Calculated properties

| formula | system | method | remark | result |
|---|---|---|---|---|
| [AlMe2Cl]2 adsorbed on bare Cu(111) | intact molecule, surface coverage 0.67 nm^-2 | rev-vdW-DF2 | the same calculation in r2SCAN+rVV10 missed its lab check; at best metastable, as a reacted form is lower in r2SCAN+rVV10 | E_ads (negative for stable adsorption) -0.55 eV |
| WI3/W(110) | - | optB88-vdW//rev-vdW-DF2 | the same calculation in rev-vdW-DF2 missed its lab check; a bond is so stretched that an adsorbate may be little more than its pieces; some starts fell apart, so it may be short-lived | adsorption energy (negative values indicate binding) -7.21 eV; formation energy referenced to solid W and gas-phase HI and H2 -5.61 eV |